First-principles data

Formula & Space group & Case & Method & Volume [Å^3/atom] \\
\hline
ScTaCoSi2 & C2/m & -1% biaxial strain in the (010) plane & MACE-MPA-0 (machine-learned potential) & 14.7 \\
Sr$_{2}$PdLiAs$_{2}$ & P$\bar{6}$m2 & - & GGA-PBEsol & 23.0 \\
Sc2Rh4ZnGe & R-3m & - & HSEsol & 14.3 \\
SnSiO4 & F-43m & - & HSE & 22.1 \\
Au2Bi2ZrO4Se2 & I4/mmm & - & r2SCAN+D3(BJ) & 16.4 \\
Fe$_{3}$Si$_{4}$ & C2/m & spin-restricted & r²SCAN & 12.4 \\
Ca$_{3}$LaS$_{4}$ & Cmmm & - & PET-OMAD-S (machine-learned potential) & 22.9 \\
SrPd$_{2}$Pb$_{2}$ & P4/nmm & - & HSE & 25.2 \\
Au$_{4}$CoGa & Cmmm & - & HSE12 & 16.4 \\
Li$_{3}$Ag$_{2}$Cu & Amm2 & -3% equibiaxial strain in (001) & GGA-PBEsol & 14.5 \\
C$_{6}$H$_{6}$Se$_{4}$ & P2$_{1}$ & - & rVV10 & 13.9 \\
Ga2AlAs2P & Imm2 & - & r²SCAN & 21.9 \\
Cs$_{4}$Se$_{2}$TeS$_{3}$ & Cc & P1-ordered, unlike-pair fraction 38% & PET-MAD-S 1.6 (machine-learned potential) & 38.2 \\
GeHfO$_{3}$ & Pm$\bar{3}$m & 9 GPa & HSE & 12.9 \\
In8As7Sb & P-4m2 & +2.4% biaxial strain in the (001) plane & SevenNet-0 (machine-learned potential) & 31.1 \\
Si5CSn4 & R3m & at 3 GPa & GGA-PBEsol & 22.4 \\